Computed values

crystal; case; method; remark; result
amorphous HfO2 with 6.7 OH per nm²; N atom (bonded to 2 C and Hf, and to Hf of the surface) of intact adsorbed HfCp(NMe2)3, coverage 0.84 per nm²; r²SCAN on r²SCAN+rVV10 geometries; "one small patch, and a learned potential made the glass; at best metastable, as a reacted form is lower; a bond of the surface opens"; "ground-state q_Bader(N) -1.26 e; atoms-in-molecules (AIM) charge on N with the core vacancy present and its charge counted -1.19 e; adsorbate's uptake of Bader electrons in response to core ionisation (overstates the charge transfer) 0.16"
amorphous SiO₂ surface bearing 4.1 OH groups per nm²; butanal adsorbed, 1.45 nm² periodic slab, gas held at 10 Pa; transition-state theory on rev-vdW-DF2//r²SCAN+rVV10; "not checked against measurements; one patch of a glass that a learned potential made; the slab has a lower form"; log10 θ_mol,eq (fractional, non-reactive) at 250 °C -3.6
hydroxylated monoclinic ZrO₂(-111) with 4.5 bridging OH nm⁻²; (1-ethyl-1,4-cyclohexadiene)(ethylbenzene)ruthenium adsorbed, cell footprint 1.33 nm²; r²SCAN+rVV10; -; "shortest distance from the molecule's C to the surface's Zr 3.07 Å; q_Bader of the adsorbed molecule 0.01 e"
alpha-Al₂O₃; substitutional arsenic impurity at the aluminum site, charge +1, spin 1/2, about C3 symmetry, nucleus: Al with 6 O at 1.83 to 2.02 Å, 2.73 Å from the atom with the most spin; HSE06 hybrid DFT; "this charge is never the stable one; the isotropic part lacks core polarization"; "principal ²⁷Al hyperfine coupling of smallest magnitude -1.65 MHz; intermediate-magnitude principal value of the ²⁷Al hyperfine tensor -3.29 MHz; principal ²⁷Al hyperfine coupling of largest magnitude -3.29 MHz"